1. Hf3GeO8 (space group P-43m, No. 215), Zr_Hf, substitution level 1/6: GGA-PBE lattice constant a 5.067 Å, mean distance from the doped site to its 8 nearest neighbours 2.233 Å, change in volume per atom 0.404 %
2. Mn3AlC (space group Pm-3m, No. 221): r²SCAN lattice constant a 3.960 Å, density 5.449 g/cm³, mean distance to the nearest neighbour 2.144 Å, mean distance from Mn to its 2 nearest neighbours 1.980 Å; vs expt.: a = 3.87 Å (perovskite, carbon content x about 1 to 1.2)
3. HfTi2N3 (space group P-3m1, No. 164): GGA-PBE lattice constant a 3.094 Å, lattice constant c 7.493 Å, density 8.456 g/cm³, mean distance to the nearest neighbour 2.166 Å, shortest distance between two atoms 2.138 Å
4. ordered In0.5Ga0.5N (space group R3m, No. 160): GGA-PBEsol lattice constant a 3.350 Å, lattice constant c 16.55 Å, density 6.586 g/cm³, mean distance to the nearest neighbour 1.993 Å, mean distance from Ga to its 4 nearest neighbours 1.998 Å
5. TiTaTe4 (space group P-3m1, No. 164): PBE+D3(BJ) lattice constant a 3.670 Å, lattice constant c 12.99 Å
6. Pb6S3Se2Te (space group C2/m, No. 12): GGA-PBEsol lattice constant a 14.16 Å, lattice constant b 4.274 Å, lattice constant c 12.14 Å, density 8.120 g/cm³, mean distance to the nearest neighbour 2.976 Å, β of the conventional cell 115.2 °
7. ordered Sn0.25Si0.25Ge0.5 (space group P3m1, No. 156): GGA-PBE lattice constant a 4.155 Å, lattice constant c 6.883 Å
8. Zr3Ag (space group P4/mmm, No. 123), Sc_Zr (site 1 of 2), 16.7% Sc doping, -1% biaxial strain in the (001) plane: GGA-PBEsol lattice constant a 4.301 Å, lattice constant c 4.430 Å, mean distance from the doped site to its 12 nearest neighbours 3.072 Å, change in volume per atom 0.611 %